r²SCAN on HSE06 geometries gives N-site Ge (Ge_N) in wurtzite AlN (charge +1, spin 1, about Cs symmetry, nucleus: Al with 4 N at 1.86 to 1.93 Å, 4.71 Å from the atom with the most spin, mean of 2 alike) (remark: the isotropic part lacks core polarization) an isotropic ²⁷Al hyperfine coupling a of 6.58 MHz and an axial ²⁷Al hyperfine coupling b (A∥ = a + 2b) of 1.04 MHz.